Calculated properties

When F on O's site next to Ti on Hf's site in monoclinic HfO2 (P21/c) (charge 0, spin 1/2, on the O site with 3 Hf at a mean 2.08 Å, about C1 symmetry, nucleus: Hf with 7 O at 2.04 to 2.25 Å, 3.32 Å from the atom with the most spin) is calculated with r2SCAN on HSE06 geometries, the net spin on the atom (in its Voronoi cell) is 0.001 electrons.
When the rhodium interstitial ($\mathrm{Rh_{i}}$) in 4H-CSi (4H polytype, charge +2, spin 1/2, about Cs symmetry, nucleus: Si with 4 C at 1.86 to 1.88 Å, 4.05 Å from the atom with the most spin) is calculated with r2SCAN on HSE06 geometries, the net spin on the atom (in its Voronoi cell) is 0.038 electrons.